Formula, Space group, System, Method, Result, experimental value
Rb2SnTe4, P21/c, -, r²SCAN+rVV10, density 4.46 g/cm³; decomposition energy (negative if stable) 65 meV atom⁻¹; cohesive energy per atom 2.84 eV per atom, -
rhombohedral Pb₄GeTe₅, "R3m, No. 160", -, DFT (r2SCAN), density 7.64 g/cm³; decomposition energy (negative if stable) 30 meV atom⁻¹; cohesive energy per atom 3.04 eV per atom, -
NiZrGe half-Heusler, -, -, DFT (r2SCAN), density 7.36 g/cm³; decomposition energy (negative if stable) -96 meV atom⁻¹; cohesive energy per atom 5.60 eV per atom, -
tetragonal Nb₂TaO₃, "P4/mmm, No. 123", -, DFT (r2SCAN), density 9.20 g/cm³; decomposition energy (negative if stable) 5 meV atom⁻¹; cohesive energy per atom 7.09 eV per atom; density of states at the Fermi level 0.32 per eV per atom, -
ZnNi2SeO6, R-3, -, r²SCAN+U, density 5.75 g/cm³, -
Sc3Ga2Al6Ge, C2/m, -, DFT (r2SCAN), density 4.16 g/cm³; decomposition energy (negative if stable) 35 meV atom⁻¹; cohesive energy per atom 4.06 eV per atom; density of states at the Fermi level 0.38 per eV per atom, -
LiPt2Ag2, R-3m, -, rev-vdW-DF2, density 13.25 g/cm³; decomposition energy (negative if stable) 51 meV atom⁻¹; density of states at the Fermi level 0.34 per eV per atom, -
trigonal Bi₄Ag₃Y₃, "P3m1, No. 156", non-spin-polarized, r²SCAN+rVV10, density 8.47 g/cm³; cohesive energy per atom 3.79 eV per atom; density of states at the Fermi level 0.147 per eV per atom, -
tetragonal GaHf, "P4/mmm, No. 123", -, DFT (r2SCAN), density 11.42 g/cm³; decomposition energy (negative if stable) 163 meV atom⁻¹; cohesive energy per atom 5.04 eV per atom; density of states at the Fermi level 0.54 per eV per atom, -
triclinic GaLiGe₂Si₅As₂, "P1, No. 1", -, r²SCAN+rVV10, density 3.66 g/cm³; decomposition energy (negative if stable) 27 meV atom⁻¹; cohesive energy per atom 4.08 eV per atom, -
Bi2Pd3Au4Te6, P-3m1, -, DFT (r2SCAN), density 10.25 g/cm³; decomposition energy (negative if stable) 120 meV atom⁻¹; cohesive energy per atom 3.07 eV per atom; density of states at the Fermi level 0.59 per eV per atom, -
CoNiPtSi6, Imm2, -, DFT (r2SCAN), density 6.48 g/cm³; decomposition energy (negative if stable) 18 meV atom⁻¹; cohesive energy per atom 5.20 eV per atom; density of states at the Fermi level 0.13 per eV per atom, -
tetragonal FeAsO₄, "I4₁md, No. 109", -, r²SCAN+U, density 5.47 g/cm³, "FeAsO4 (monoclinic, P21/c): density = 4.32 g/cm³ (single crystal, specific gravity)"
tetragonal Be₃SiSb₂Te₂, "P4̄m2, No. 115", -, r²SCAN+rVV10, density 4.91 g/cm³; decomposition energy (negative if stable) 33 meV atom⁻¹; cohesive energy per atom 3.58 eV per atom, -
RhSn3F3, R-3c, -, r²SCAN+rVV10, density 6.54 g/cm³; decomposition energy (negative if stable) 32 meV atom⁻¹; cohesive energy per atom 4.37 eV per atom, -
α-V₂O₅, "Pmmn, No. 59", -, r²SCAN+U+rVV10, density 3.49 g/cm³; decomposition energy (negative if stable) 5 meV atom⁻¹, density = 3.357 g/cm³
cubic Al₄Ga₄Au₃Cu, "P4̄3m, No. 215", -, DFT (r2SCAN), density 8.21 g/cm³; decomposition energy (negative if stable) 17 meV atom⁻¹; cohesive energy per atom 3.62 eV per atom; density of states at the Fermi level 0.28 per eV per atom, -
BaLaAlTiO6, F-43m, -, r²SCAN+U, density 6.28 g/cm³, -
monoclinic Cu₃PrCePb₂Sr₂O₁₀, "Cm, No. 8", -, r²SCAN+U, density 7.30 g/cm³; decomposition energy (negative if stable) 16 meV atom⁻¹, -
trigonal GaIn₃Cu₆Lu₂O₁₂, "P3̄1m, No. 162", -, r²SCAN+U, density 6.86 g/cm³; decomposition energy (negative if stable) 38 meV atom⁻¹, -
triclinic Al₂H₃F₃, "P1, No. 1", -, DFT (r2SCAN), density 2.40 g/cm³; decomposition energy (negative if stable) 38 meV atom⁻¹; cohesive energy per atom 4.03 eV per atom, -
TbNiGeH2, P63/mmc, -, DFT (r2SCAN), density 8.36 g/cm³; decomposition energy (negative if stable) -15 meV atom⁻¹; density of states at the Fermi level 0.24 per eV per atom, -
rhombohedral In₂LiGeSb, "R3m, No. 160", -, r²SCAN+rVV10, density 5.44 g/cm³; decomposition energy (negative if stable) 17 meV atom⁻¹; cohesive energy per atom 3.01 eV per atom; density of states at the Fermi level 0.00 per eV per atom, -
orthorhombic FeKS₂, "Pbca, No. 61", -, DFT (r2SCAN), density 2.67 g/cm³; decomposition energy (negative if stable) 38 meV atom⁻¹; cohesive energy per atom 3.86 eV per atom, FeKS2 (C2/c): density = 2.563 g/cm³